[HSE06] Y4HfN5 (space group I4/m), (110) surface, 10.7 Å film: density of states N(E) averaged over approximately EF ± 0.2 eV = 0.236 states/eV per atom
[PBEsol] Zn2Pd3O8 (space group C2/m, monoclinic): hole effective mass (harmonic mean over directions) = 2.664 mₑ, arithmetic mean of the Voigt and Reuss shear moduli = 27.93 GPa, E_VRH = 78.67 GPa, νH = 0.408, polycrystalline longitudinal elastic wave velocity vl = 5.226 km/s
[HSE12s] (0 1 0)-oriented Au2CsP surface (space group Cmcm, orthorhombic), 7.2-Å-thick slab: calculated direct band gap = 1.655 eV
[CHGNet 0.3.0 (machine-learned potential)] Rh5PtCr2 (space group P4/mmm, tetragonal), distant pair: pair interaction energy E_int (negative values indicate attraction) = 0.015 eV
[PBEsol] Ir2ZrSi, (001) film, thickness t ≈ 10 Å (ordered-cell indices), Co substitution at the outermost Ir sites: total magnetic moment per atom = 0.14 μB/atom
[HSE06+D3(BJ)] Hf2S2SeTe (space group P1, triclinic), P_S (site 2 of 4), 1 of 8 replaced: substitution energy E_sub = 2.55 eV
[r²SCAN] CrRh8 (space group I4/mmm), (100) surface, 8.0 Å film: density of states N(E) averaged over approximately EF ± 0.2 eV = 1.170 states/eV per atom
[r2SCAN+rVV10] (0 0 1)-oriented CoAsTe surface (space group P213, cubic), 5.9-Å-thick slab: CBM depth below vacuum = 4.63 eV
[vdW-DF3-opt1] BaNiCu2 (space group R-3m), (11-20) surface, 4.2 Å film: density of states N(E) averaged over approximately EF ± 0.2 eV = 0.701 states/eV per atom
[PBEsol+SOC] Ru2EuSi2 (space group I4/mmm, tetragonal): total magnetic moment per atom = 1.35 μB/atom
[PBEsol] InCuSiO4 (space group Imma, orthorhombic), Bi_Si, 1 of 6 replaced: total spin magnetic moment of the cell = 1 μB, largest atomic spin magnetic moment = 0.346 μB
[HSE06] Al5CuPtCo (space group P4mm, tetragonal): calculated band-gap energy = 0.00 eV